Computed values

amorphous In-Ga-Zn oxide (In:Ga:Zn = 2:1:2), O atom (bonded to 3 In and 1 Ga; 2.98 Å from the defect) at interstitial H (charge -1; as H on metal; nearest metals Zn at 1.6 Å, Ga at 1.8 Å, In at 2.8 Å, In at 3.1 Å and In at 3.3 Å) | r²SCAN (remark: not checked against measurements; a learned potential made the glass; usually not the lowest form at this charge; without the cell's charged background, about 0.2 eV higher per unit of positive charge; with the core hole its sign may differ) | O 1s binding energy shift without final-state effects, relative to the O average in the defect-free film -0.15 eV | initial-state O 1s core-level binding energy shift relative to the same atom in the defect-free structure 0.04 eV